Relaxed structures from a DFT study of the aqueous equilibrium [B(C2H4NO2)(OH)2] + H2O ⇌ [B(C2H4NO2)(OH)3]⁻ + H⁺; ligand, in any protonation state: glycinate

They can include metastable forms and fragments. Learned potentials proposed many of the starting structures.

A dissolved species (1 B, 2 C, 8 H, 1 N and 5 O atoms, singlet), relaxed in B3LYP-D4 in a continuum of water:
17
pbc="F F F"
B -1.74 0.575 0.782
N 2.226 0.288 -0.677
C 1.48 -0.987 -0.838
C 0.06 -0.906 -0.296
O -0.264 0.239 0.203
O -0.659 -1.904 -0.366
H 1.76 1.066 -1.163
H 3.178 0.205 -1.06
H 1.446 -1.234 -1.908
H 2.029 -1.778 -0.311
O -2.1 -0.459 1.719
O -1.592 1.862 1.412
O -2.635 0.63 -0.35
H 2.311 0.557 0.313
H -2.063 -1.325 1.286
H -1.027 1.811 2.195
H -2.411 1.361 -0.942

A dissolved species (1 B, 2 C, 8 H, 1 N and 5 O atoms, singlet), relaxed in B3LYP-D4 in a continuum of water:
17
pbc="F F F"
B -1.126 -0.392 0.532
N 0.145 0.686 0.599
C 0.861 1.068 -0.644
C 1.885 0.074 -1.178
O 1.711 -1.211 -0.971
O 2.837 0.485 -1.826
H -0.267 1.544 0.982
H 0.819 0.384 1.316
H 1.387 2.017 -0.485
H 0.111 1.223 -1.435
O -1.773 -0.337 1.817
O -2.002 -0.004 -0.533
O -0.454 -1.664 0.236
H 0.829 -1.449 -0.492
H -1.248 -0.765 2.508
H -2.663 0.639 -0.238
H -1.052 -2.297 -0.189

A dissolved species with 12 outer waters (1 B, 2 C, 30 H, 1 N and 16 O atoms, singlet), relaxed in B3LYP-D4 in a continuum of water:
50
pbc="F F F"
B 0.526 0.359 1.164
N 1.186 -1.08 0.806
C 0.145 -2.099 1.06
C -1.155 -1.321 1.073
O -0.955 -0.037 1.132
O -2.269 -1.84 1.027
H 1.459 -1.113 -0.198
H 2.031 -1.255 1.356
H 0.131 -2.88 0.29
H 0.287 -2.567 2.044
O 0.973 0.712 2.47
O 0.696 1.331 0.13
H 1.625 1.671 0.071
H 0.691 1.623 2.726
O -0.084 0.669 -2.415
H 0.105 0.955 -1.49
H -0.994 0.296 -2.4
O 1.741 -1.324 -2.017
H 1.068 -0.647 -2.281
H 1.314 -2.204 -2.154
O 4.099 -0.345 -1.024
H 3.304 -0.748 -1.448
H 4.779 -0.333 -1.714
O 0.43 -3.722 -2.355
H 0.745 -4.402 -1.741
H -0.503 -3.534 -2.075
O 3.27 2.125 -0.175
H 3.683 2.292 0.685
H 3.642 1.257 -0.475
O -2.627 -0.485 -2.441
H -3.2 -0.238 -1.674
H -3.15 -0.293 -3.234
O -2.153 -3.112 -1.668
H -2.328 -2.214 -2.036
H -2.232 -2.981 -0.707
O -3.584 2.527 0.893
H -4.228 3.103 0.454
H -3.757 1.627 0.528
O -0.99 3.473 0.639
H -1.908 3.114 0.69
H -0.429 2.714 0.358
O 0.077 3.241 3.143
H -0.339 3.441 2.264
H 0.785 3.896 3.242
O -4.004 -0.016 -0.114
H -3.497 -0.685 0.406
H -4.927 -0.314 -0.096
O 3.728 0.478 2.759
H 4.037 0.289 1.861
H 2.754 0.597 2.662

A dissolved species (1 B, 2 C, 7 H, 1 N and 5 O atoms, charge -1, singlet), relaxed in B3LYP-D4 in a continuum of water:
16
pbc="F F F"
B 0.98 0.164 -0.928
N -0.525 0.561 -0.276
C -0.825 0.254 1.144
C -0.991 -1.236 1.47
O -0.876 -2.085 0.541
O -1.25 -1.498 2.671
H -0.618 1.574 -0.399
H -1.254 0.154 -0.874
H -1.754 0.765 1.437
H -0.014 0.66 1.763
O 1.974 0.431 0.092
O 1.158 1.05 -2.067
O 0.933 -1.224 -1.303
H 2.097 1.379 0.24
H 0.626 0.76 -2.821
H 0.338 -1.709 -0.689

A dissolved species with 12 outer waters (1 B, 2 C, 31 H, 1 N and 17 O atoms, charge -1, singlet), relaxed in B3LYP-D4 in a continuum of water:
52
pbc="F F F"
B 1.156 1.05 0.131
N -0.4 1.541 0.411
C -1.121 1.115 1.633
C -1.489 -0.363 1.707
O -1.104 -1.15 0.795
O -2.175 -0.709 2.704
H -0.348 2.565 0.448
H -0.973 1.347 -0.435
H -2.052 1.693 1.721
H -0.505 1.355 2.51
O 1.887 1.106 1.386
O 1.705 2.014 -0.821
O 1.139 -0.29 -0.4
H 1.938 1.998 1.759
H 1.315 1.928 -1.719
H 0.375 -0.783 -0.03
O -1.854 1.235 -2.127
H -2.102 0.286 -2.119
H -1.035 1.298 -2.665
O 1.506 -1.005 3.107
H 1.624 -0.238 2.496
H 0.975 -1.636 2.6
O -1.522 -3.865 0.899
H -1.302 -2.902 0.856
H -2.202 -3.879 1.608
O -2.55 -4.152 -1.622
H -2.174 -4.134 -0.703
H -1.848 -4.53 -2.173
O 1.547 4.61 0.059
H 1.626 3.68 -0.267
H 1.966 4.597 0.932
O 4.379 1.757 -1.19
H 4.692 2.614 -1.516
H 3.404 1.878 -1.038
O 1.796 -0.863 -2.968
H 2.768 -0.708 -3.019
H 1.572 -0.718 -2.013
O -2.673 -1.353 -1.516
H -2.156 -1.281 -0.687
H -2.645 -2.313 -1.724
O -3.261 -3.205 2.999
H -2.891 -2.293 2.883
H -4.196 -3.127 2.758
O 0.62 1.521 -3.364
H 0.844 1.977 -4.189
H 1.074 0.636 -3.397
O -2.907 0.993 4.725
H -3.875 0.988 4.718
H -2.65 0.402 3.975
O 4.506 -0.24 -3.053
H 5.077 -0.934 -2.691
H 4.521 0.485 -2.377
